We ran harmonic transition-state theory on r2SCAN+rVV10//rev-vdW-DF2 on the conversion of adsorbed CCCHCHCC and adsorbed oxygen into adsorbed CCCHCCC and adsorbed OH on Mo(321) (remark: the same calculation in rev-vdW-DF2 missed its lab check on barriers; a much lower path may exist) and found that its log10 of the site-normalized forward rate constant in s⁻¹ at unit coverages, 200 °C is -8.1, its log10 of the site-normalized forward rate constant in s⁻¹ at unit coverages, 300 °C is -4.4, its log10 of the site-normalized forward rate constant in s⁻¹ at unit coverages, 400 °C is -1.8 and its log10 of the reverse reaction rate per site in s⁻¹ at unit coverages and 300 °C is 2.6.
When breakdown of CCHC(C)CHCHCC already adsorbed on ruthenium (0001) into CCHCCHCHCC* and adsorbed C is calculated with harmonic transition-state theory on optB88-vdW//rev-vdW-DF2 (remark: the same calculation in rev-vdW-DF2 missed its lab check on barriers), the log₁₀ of the forward rate constant kf (s⁻¹) at 200 °C is 2.4, the log₁₀ of the forward rate constant kf (s⁻¹) at 300 °C is 4.4, the log₁₀ of the forward rate constant kf (s⁻¹) at 400 °C is 5.8 and the log10 of the reverse reaction rate per site in s⁻¹ at unit coverages and 300 °C is 3.3.